When the (112) facet of LaRuGe<sub>3</sub> (I4mm) is calculated with DFT-r2SCAN, the γ<sub>surf</sub> is 1.21 J/m2.
When the (001) facet of Tb<sub>2</sub>Ir<sub>2</sub>Hg (C2/c) is calculated with DFT-PBEsol, the γ<sub>surf</sub> is 1.41 J/m2.
When the (10-12) surface of Ni31Si12 (P321) (no spin) is calculated with DFT-r2SCAN, the γ<sub>surf</sub> is 2.25 J/m2.
We ran DFT-r2SCAN on the (22-1) facet of Mg<sub>3</sub>Te<sub>2</sub>Se (Cc) and found that its γ<sub>surf</sub> is 0.53 J/m2.